Calculated properties

amorphous InGaZnO4 (cooled at 270 K/ps), O atom (bonded to 2 Ga and 1 Zn; to 1 In, 2 Ga and 1 Zn without the defect; 2.09 Å from the defect) at interstitial H (charge +1; as a hydroxyl; nearest metals Zn at 2.4 Å, Zn at 2.5 Å, Ga at 2.6 Å, In at 2.8 Å and Zn at 2.8 Å) / HSE06 on r2SCAN geometries (remark: such values missed their lab check; a learned potential made the glass; includes a lasting rearrangement of the glass) / ¹⁷O quadrupolar coupling constant C_Q: 4.02 MHz